Calculated properties

Task: estimate the r2SCAN result for InAl3As4 (P-43m).
Answer: occupation n_4p per As atom 3.9 and barycentre of the filled part of the As 4p band referenced to the valence band edge E_v -2.51 eV

Q: What does r2SCAN give for AgTe2F9 (P-1, #2)?
A: The occupation n_2p per F atom is 5.6 and the barycentre of the filled part of the F 2p band referenced to the valence band edge E_v is -3.98 eV.

Q: What does r2SCAN+rVV10 give for C5H6AgNO3 (P2_1/c, #14)?
A: The occupation n_4d per Ag atom is 9.8, the barycentre of the filled part of the Ag 4d band referenced to the valence band edge E_v is -1.93 eV, the occupation n_2p per C atom is 2.5, the barycentre of the filled part of the C 2p band referenced to the valence band edge E_v is -5.67 eV, the occupation n_2p per O atom is 4.7 and the barycentre of the filled part of the O 2p band referenced to the valence band edge E_v is -4.00 eV.

Q: What does r2SCAN give for MgIn3Ga2 (C2/m, #12)?
A: The occupation n_5s per In atom is 1.3, the DOS-weighted average of E − E_F over occupied In 5s states is -4.74 eV, the occupation n_5p per In atom is 1.8, the DOS-weighted average of E − E_F over occupied In 5p states is -3.40 eV, the occupation n_4s per Ga atom is 1.2 and the DOS-weighted average of E − E_F over occupied Ga 4s states is -6.13 eV.

Task: estimate the r2SCAN+rVV10 result for Cs2CuI2Br4 (I4/mmm, #139).
Answer: occupation n_4p per Br atom 5.6 and barycentre of the filled part of the Br 4p band referenced to the valence band edge E_v -2.04 eV

Q: What does r2SCAN give for filled skutterudite NdFe4P12?
A: The occupation n_5d per Nd atom is 2.3, the DOS-weighted average of E − E_F over occupied Nd 5d states is -4.30 eV, the occupation n_3d per Fe atom is 7.1, the DOS-weighted average of E − E_F over occupied Fe 3d states is -1.37 eV, the occupation n_3p per P atom is 3.4 and the DOS-weighted average of E − E_F over occupied P 3p states is -3.92 eV.

Task: estimate the r2SCAN result for LiAsF6·H2O (Imma, #74).
Answer: occupation n_2p per O atom 5.0, barycentre of the filled part of the O 2p band referenced to the valence band edge E_v -2.22 eV, occupation n_2p per F atom 5.6 and barycentre of the filled part of the F 2p band referenced to the valence band edge E_v -2.62 eV

Q: What does r2SCAN give for Pd6Bi2Te (Immm)?
A: The occupation n_5s per Te atom is 1.8, the DOS-weighted average of E − E_F over occupied Te 5s states is -12.48 eV, the occupation n_5p per Te atom is 4.0 and the DOS-weighted average of E − E_F over occupied Te 5p states is -4.81 eV.

Q: What does r2SCAN+rVV10 give for BaAs2Te2Se6 (P-1)?
A: The occupation n_5p per Ba atom is 6.0, the barycentre of the filled part of the Ba 5p band referenced to the valence band edge E_v is -13.33 eV, the occupation n_4s per As atom is 1.9, the barycentre of the filled part of the As 4s band referenced to the valence band edge E_v is -10.62 eV, the occupation n_4p per As atom is 2.8 and the occupation n_5s per Te atom is 1.9.

Q: What does r2SCAN give for HfMnAs2 (P-6m2, #187)?
A: The occupation n_5d per Hf atom is 3.0, the occupation n_3d per Mn atom is 5.5, the DOS-weighted average of E − E_F over occupied Mn 3d states is -3.68 eV, the occupation n_4s per As atom is 1.6, the DOS-weighted average of E − E_F over occupied As 4s states is -11.82 eV and the occupation n_4p per As atom is 3.9.

Task: estimate the r2SCAN result for YPt5Al (P4/mmm, #123).
Answer: occupation n_4d per Y atom 2.2, DOS-weighted average of E − E_F over occupied Y 4d states -3.08 eV, occupation n_5d per Pt atom 9.0, DOS-weighted average of E − E_F over occupied Pt 5d states -2.86 eV, occupation n_3p per Al atom 2.2 and DOS-weighted average of E − E_F over occupied Al 3p states -3.77 eV

Q: What does r2SCAN give for Zn2In2Sn (P2/m, #10)?
A: The occupation n_5s per Sn atom is 1.6, the DOS-weighted average of E − E_F over occupied Sn 5s states is -6.88 eV, the occupation n_5p per Sn atom is 2.7 and the DOS-weighted average of E − E_F over occupied Sn 5p states is -3.09 eV.